{"formula": "amorphous 1:4:1 indium-gallium-zinc oxide", "case": "O atom (bonded to 3 Ga and 1 Zn; 2.48 Å from the defect) at an O vacancy holding one H (charge +1; as H on metal; the missing O was bonded to 1 In, 1 Ga and 1 Zn; nearest metals Ga at 1.9 Å, In at 2.2 Å, Zn at 2.2 Å, Ga at 3.4 Å and Ga at 3.6 Å)", "xc": "LAK on r2SCAN geometries", "remark": "such values missed their lab check; a learned potential made the glass", "quadrupole coupling C_Q of ¹⁷O [MHz]": -1.99}
{"formula": "amorphous In-Ga-O with In:Ga = 3:1", "case": "O atom (bonded to 3 In; 3.79 Å from the defect) at an O vacancy (charge 0; the missing O was bonded to 4 In; nearest metals In at 1.8 Å, In at 2.0 Å, In at 2.4 Å, In at 2.6 Å and In at 3.3 Å)", "xc": "LAK on r2SCAN geometries", "remark": "such values missed their lab check; a learned potential made the glass; it may ionize in a larger cell", "quadrupole coupling C_Q of ¹⁷O [MHz]": 4.18}